Calculated properties

At the DFT-LDA level, Ga3PAs2 [Pmm2] (+1% biaxial strain in the (100) plane) shows an electron effective mass m* of 0.04 m_0. According to rev-vdW-DF2, MgGeO2 [P4mm] has a cell parameter a of 3.774 angstrom, a unit-cell parameter c of 4.363 angstrom, a mass density of 3.445 g cm⁻³ and a mean nearest-neighbour distance of 2.001 angstrom. According to DFT-LDA, ferruccite (NaBF4) [Cmcm] has an enthalpy of formation of -3.15 eV/atom. When it is measured, the formation enthalpy is -1844.7 kJ/mol (298 K). At the DFT-LDA level, CoNiSi2 [Pmm2] (+4.5% shear deformation between [001] and [010]) shows a D(E) averaged from about 0.2 eV below to about 0.2 eV above EF of 0.489 states/eV per atom, a ⟨vF⟩ of 3.186 10⁵ m/s, a maximum site-projected spin moment of 0.000 μB, an E(ε) − E(0) of 10.86 meV per atom and a shear component of the stress tensor of 7.109 GPa.